First-principles data

aluminium nitride, Sc at the Al position paired with Li at the Al position, charge -1, spin 1/2, about Cs symmetry, nucleus: Al with 4 N at 1.85 to 1.91 Å, 1.85 Å from the atom with the most spin, mean of 2 alike; DD-PBE0 on HSE06 geometries; quadrupole coupling eQVzz/h of ²⁷Al 5.21 MHz; net spin on the atom (in its Voronoi cell) -0.002 electrons
theta-Al2O3 in C2/m, Ga on Al's site next to interstitial H, charge 0, spin 1/2, on the Al site with 4 O at a mean 1.77 Å, about C1 symmetry, nucleus: Al with 6 O at 1.82 to 2.02 Å, 4.32 Å from the atom with the most spin; DFT-HSE06 (remark: this charge is never the stable one); quadrupole coupling eQVzz/h of ²⁷Al -5.21 MHz; field-gradient asymmetry η 0.86; net spin on the atom (in its Voronoi cell) 0.005 electrons; net s spin on the atom (in its PAW sphere) 0.002 electrons; net p spin on the atom (in its PAW sphere) 0.003 electrons; net d spin on the atom (in its PAW sphere) 0.001 electrons